Simulation summary

formula; system; method; result
gaseous TiF4⁺; doublet, cation of: titanium tetrafluoride; ωB97X-D3(BJ); "shortest Ti–F bond length (central atom to ligand) 1.698 angstrom; longest Ti(center)–F(ligand) distance 2.210 angstrom; minimum bond angle θ(F–Ti–F) 94 deg; largest fluorine–titanium–fluorine bond angle 115 deg"
gaseous TiF4(NH3)⁻; doublet, anion of: amminetetrafluorotitanium; ωB97X-D3(BJ); "shortest Ti–F bond length (central atom to ligand) 1.884 angstrom; longest Ti(center)–F(ligand) distance 1.917 angstrom; internuclear separation R(Ti–N) 2.366 angstrom; minimum bond angle θ(F–Ti–F) 97 deg; largest fluorine–titanium–fluorine bond angle 132 deg; min ∠F-Ti-N 78 deg"
gaseous TiF4(NCMe)⁺; doublet, rearranged, cation of: (acetonitrile)tetrafluorotitanium; ωB97X-D3(BJ); "shortest Ti–F distance 1.710 angstrom; internuclear separation R(Ti–N) 2.048 angstrom"
gaseous TiF4(OMe2); name: (dimethyl ether)tetrafluorotitanium; ωB97X-D3(BJ); "shortest Ti–F bond length (central atom to ligand) 1.756 angstrom; longest Ti(center)–F(ligand) distance 1.769 angstrom; internuclear separation R(Ti–O) 2.263 angstrom; minimum bond angle θ(F–Ti–F) 99 deg; largest fluorine–titanium–fluorine bond angle 120 deg; min ∠F-Ti-O 81 deg"
gaseous TiF4(C2H4)⁺; doublet, in loosely held pieces, cation of: (ethylene)tetrafluorotitanium; ωB97X-D3(BJ); "shortest Ti–F distance 1.724 angstrom; shortest Ti–C distance 4.002 angstrom"
gaseous TiF4(py); py: pyridine; PBE0-D3(BJ); "min. d(Ti-F) (central atom–ligand) 1.760 angstrom; r_max(Ti–F), central atom to ligand 1.770 angstrom; Ti-N bond distance, center to ligand 2.305 angstrom; intrinsic atomic orbital (IAO) charge of the central Ti atom 1.76 e; q_Bader(Ti), central atom 2.49 e"
gaseous TiF4(SMe2)⁺; doublet, in loosely held pieces, cation of: (dimethyl sulfide)tetrafluorotitanium; ωB97X-D3(BJ); "shortest Ti–F distance 1.730 angstrom; internuclear separation R(Ti–S) 4.538 angstrom"
gaseous TiF4(PH3)⁺; doublet, in loosely held pieces, cation of: tetrafluoro(phosphine)titanium; ωB97X-D3(BJ); "shortest Ti–F distance 1.723 angstrom; internuclear separation R(Ti–P) 4.206 angstrom"